DFT results

compound & system & theory & remark & shortest bond length Si-Si [Å] & longest bond length Si-Si [Å] & bond length Si-N (to the adsorbate) [Å] \\
\hline
(2×1)-reconstructed Si(100) surface with each dimer atom capped by one Cl & surface Si atom (bonded to 3 Si, and to N of the adsorbate; 2.0 Å below the adsorbate-free surface's top heavy atom) beside intact adsorbed imidazole, surface concentration Γ = 0.85 nm⁻² & r2SCAN+rVV10 & a bond of the surface opens & 2.35 & 2.40 & 1.83 \\